Simulation summary

rev-vdW-DF2//r2SCAN+rVV10 predicts that InCl3 adsorbed on Si(100)-(2×1), with one Cl on each dimer atom (coverage 0.85 per nm², intact) (remark: not checked against measurements; counts from the monomer, though the vapour can be largely dimers) has an E_ads (negative for stable adsorption) of -0.42 eV.

ωB97M-V//ωB97X-D3(BJ) predicts that dissociative ionization of gas-phase SnH2(CF3) by electron impact to give SnH(CF3)⁺ + H + 2e⁻ (remark: not checked against measurements) has a thermochemical threshold at 0 K of 10.88 eV.

rev-vdW-DF2 predicts that the reaction CH3C(C)C(C)CH2* + O* → CH3C(C)C(C)CH* + OH* on Ru(10-11) has a C-H separation at the saddle point for the dissociating bond of 1.46 angstrom, a H-O bond length in the transition state (forming bond) of 1.26 angstrom, a TS imaginary mode frequency with a frozen slab (absolute value) of 1598 1/cm, a net charge on the adsorbate at the saddle point (Bader partitioning) of -1.96 e and a zero-point energy correction to the forward activation energy of -0.16 eV.

RPBE//rev-vdW-DF2 predicts that the elementary step SiCl3CH3* + * → SiCl2CH3* + Cl* on NiSi2(111) with Si termination has a transition-state energy relative to the gas-phase reactant of 1.33 eV.